DFT results

One H2 molecule in amorphous phase of GeO2 (at one cell's bottleneck, in a ring of 11 Ge and 11 O atoms, centred 2.15 Å from the nearest atom of the undisturbed glass, closest contact H to O 2.08 Å) was studied in transition-state theory on r²SCAN+rVV10 (remark: not checked against measurements; a learned potential made the glass; uncertain by an order of magnitude or more; a real film may be far more permeable), where its base-10 logarithm of the gas permeability of that cell in mol/(m·s·Pa) at 25 °C in the dilute limit equals -24.4, its base-10 logarithm of the gas permeability of that cell in mol/(m·s·Pa) at 200 °C in the dilute limit equals -20.2 and its base-10 logarithm of the gas permeability of that cell in mol/(m·s·Pa) at 400 °C in the dilute limit equals -18.1.
One He atom in amorphous phase of Ta3N5 was studied in transition-state theory on PBE0-D3(BJ) on r²SCAN+rVV10 geometries (remark: not checked against measurements; a learned potential made the glass; uncertain by an order of magnitude or more; a real film may be far more permeable), where its common logarithm of the infinite-dilution permeability in mol m⁻¹ s⁻¹ Pa⁻¹ at T = 25 °C (median of 5 supercells) equals -43.1, its common logarithm of the infinite-dilution permeability in mol m⁻¹ s⁻¹ Pa⁻¹ at T = 200 °C (median of 5 supercells) equals -32.1 and its common logarithm of the infinite-dilution permeability in mol m⁻¹ s⁻¹ Pa⁻¹ at T = 400 °C (median of 5 supercells) equals -26.6.
One triplet O2 molecule in amorphous CaMgSi2O6 (at one cell's bottleneck, in a ring of 2 Ca, 1 Mg, 3 Si and 6 O atoms, centred 1.74 Å from the nearest atom of the undisturbed glass, closest contact O to O 2.30 Å) was studied in transition-state theory on r²SCAN+rVV10 (remark: not checked against measurements; a learned potential made the glass; bonds of the glass change; the search can miss sites where the gas takes an electron or reacts; a lower path may be missing; uncertain by an order of magnitude or more; a real film may be far more permeable), where its base-10 logarithm of the gas permeability of that cell in mol/(m·s·Pa) at 25 °C in the dilute limit equals -63.1, its base-10 logarithm of the gas permeability of that cell in mol/(m·s·Pa) at 200 °C in the dilute limit equals -45.6, its base-10 logarithm of the gas permeability of that cell in mol/(m·s·Pa) at 400 °C in the dilute limit equals -36.6 and its base-10 logarithm of the gas permeability of that cell in mol/(m·s·Pa) at 900 °C in the dilute limit equals -27.5.
Within transition-state theory on r²SCAN+rVV10, one Ar atom in amorphous phase of WO3 (at the limiting aperture of a single model cell, centered 2.71 Å from the closest atom of the undeformed glass, with a nearest contact of 2.97 Å from diffusant Ar to network O) (remark: not checked against measurements; a learned potential made the glass; its cells are open ones, with large voids; a lower path may be missing; the top is approximate, as no saddle converged; uncertain by an order of magnitude or more; a real film may be far more permeable) is found to have a base-10 logarithm of the gas permeability of that cell in mol/(m·s·Pa) at 200 °C in the dilute limit of -12.2 and a base-10 logarithm of the gas permeability of that cell in mol/(m·s·Pa) at 400 °C in the dilute limit of -12.5.
Within transition-state theory on r²SCAN+rVV10, one triplet O2 molecule in amorphous phase of La2Si2O7 (single-cell bottleneck, center-to-nearest-atom distance 1.75 Å in the pristine glass, closest gas–glass approach 2.45 Å between O and O) (remark: not checked against measurements; a learned potential made the glass; bonds of the glass change; the search can miss sites where the gas takes an electron or reacts; the barrier is only a lower bound for its path; a lower path may be missing; uncertain by an order of magnitude or more; a real film may be far more permeable) is found to have a base-10 logarithm of the gas permeability of that cell in mol/(m·s·Pa) at 25 °C in the dilute limit of -41.7, a base-10 logarithm of the gas permeability of that cell in mol/(m·s·Pa) at 200 °C in the dilute limit of -31.9, a base-10 logarithm of the gas permeability of that cell in mol/(m·s·Pa) at 400 °C in the dilute limit of -26.9 and a base-10 logarithm of the gas permeability of that cell in mol/(m·s·Pa) at 900 °C in the dilute limit of -21.7.
One H2O molecule in amorphous phase of LaAlO3 (at the limiting aperture of a single model cell, centered 1.14 Å from the closest atom of the undeformed glass, with a nearest contact of 1.40 Å from diffusant H to network O) was studied in transition-state theory on r²SCAN+rVV10 (remark: not checked against measurements; a learned potential made the glass; bonds of the glass change; may hold only below about 10^-5 Pa; for the intact gas, which may also react with the glass; the gas reacts beyond the saddle; one of the path's saddles is unconfirmed, so the barrier may be too low; a lower path may be missing; uncertain by an order of magnitude or more; a real film may be far more permeable), where its base-10 logarithm of the gas permeability of that cell in mol/(m·s·Pa) at 25 °C in the dilute limit equals -43.0.
One CO2 molecule in amorphous phase of As2Se3 (at the limiting aperture of a single model cell, centered 1.46 Å from the closest atom of the undeformed glass, with a nearest contact of 2.87 Å from diffusant C to network Se) was studied in transition-state theory on r²SCAN+rVV10 (remark: not checked against measurements; a learned potential made the glass; a lower path may be missing; the top is approximate, as no saddle converged; uncertain by an order of magnitude or more; a real film may be far more permeable), where its base-10 logarithm of the gas permeability of that cell in mol/(m·s·Pa) at 25 °C in the dilute limit equals -31.5, its base-10 logarithm of the gas permeability of that cell in mol/(m·s·Pa) at 200 °C in the dilute limit equals -25.5 and its base-10 logarithm of the gas permeability of that cell in mol/(m·s·Pa) at 400 °C in the dilute limit equals -22.4.
Within transition-state theory on r²SCAN+rVV10, one NO molecule in low-k organosilicate glass (SiCOH) with a 1:1 CH3:Si ratio (Si22C22O33H66 supercell) (at the limiting aperture of a single model cell, centered 2.22 Å from the closest atom of the undeformed glass, with a nearest contact of 2.39 Å from diffusant O to network H) (remark: not checked against measurements; the glass is a bond-switching model; the search can miss sites where the gas takes an electron or reacts; the gas only turns or shifts at the saddle; the barrier is only a lower bound for its path; a lower path may be missing; uncertain by an order of magnitude or more; a real film may be far more permeable) is found to have a base-10 logarithm of the gas permeability of that cell in mol/(m·s·Pa) at 25 °C in the dilute limit of -16.9, a base-10 logarithm of the gas permeability of that cell in mol/(m·s·Pa) at 200 °C in the dilute limit of -16.1 and a base-10 logarithm of the gas permeability of that cell in mol/(m·s·Pa) at 400 °C in the dilute limit of -15.6.
One triplet O2 molecule in amorphous phase of Sc2O3 (at one cell's bottleneck, in a ring of 4 Sc and 4 O atoms, centred 1.84 Å from the nearest atom of the undisturbed glass, closest contact O to O 2.08 Å) was studied in transition-state theory on r²SCAN+rVV10 (remark: not checked against measurements; a learned potential made the glass; bonds of the glass change; the search can miss sites where the gas takes an electron or reacts; for the intact gas, which may also react with the glass; the gas is partly an ion, which semilocal DFT favours; some of the gas's spin passes to the glass; a lower path may be missing; uncertain by an order of magnitude or more; a real film may be far more permeable), where its base-10 logarithm of the gas permeability of that cell in mol/(m·s·Pa) at 25 °C in the dilute limit equals -86.9, its base-10 logarithm of the gas permeability of that cell in mol/(m·s·Pa) at 200 °C in the dilute limit equals -60.8 and its base-10 logarithm of the gas permeability of that cell in mol/(m·s·Pa) at 400 °C in the dilute limit equals -47.5.
One Xe atom in a-Si:H with 10 at.% H (H12Si108 model) was studied in transition-state theory on rev-vdW-DF2 on r²SCAN+rVV10 geometries (remark: not checked against measurements; a learned potential made the glass; uncertain by an order of magnitude or more; a real film may be far more permeable; in some cells what the saddle joins is unconfirmed, or the barrier is only a lower bound for its path, or another electronic state may be lower, or a lower path may be missing, or one of the path's saddles is unconfirmed, so the barrier may be too low), where its common logarithm of the infinite-dilution permeability in mol m⁻¹ s⁻¹ Pa⁻¹ at T = 25 °C (median of 5 supercells) equals -111.7, its common logarithm of the infinite-dilution permeability in mol m⁻¹ s⁻¹ Pa⁻¹ at T = 200 °C (median of 5 supercells) equals -75.8 and its common logarithm of the infinite-dilution permeability in mol m⁻¹ s⁻¹ Pa⁻¹ at T = 400 °C (median of 5 supercells) equals -57.7.
One Kr atom in amorphous phase of Al2SiO5 was studied in transition-state theory on PBE0-D3(BJ) on r²SCAN+rVV10 geometries (remark: not checked against measurements; a learned potential made the glass; uncertain by an order of magnitude or more; a real film may be far more permeable; in some cells one of the path's saddles is unconfirmed, so the barrier may be too low), where its common logarithm of the infinite-dilution permeability in mol m⁻¹ s⁻¹ Pa⁻¹ at T = 25 °C (median of 5 supercells) equals -72.9, its common logarithm of the infinite-dilution permeability in mol m⁻¹ s⁻¹ Pa⁻¹ at T = 200 °C (median of 5 supercells) equals -51.4, its common logarithm of the infinite-dilution permeability in mol m⁻¹ s⁻¹ Pa⁻¹ at T = 400 °C (median of 5 supercells) equals -40.4 and its common logarithm of the infinite-dilution permeability in mol m⁻¹ s⁻¹ Pa⁻¹ at T = 900 °C (median of 5 supercells) equals -29.4.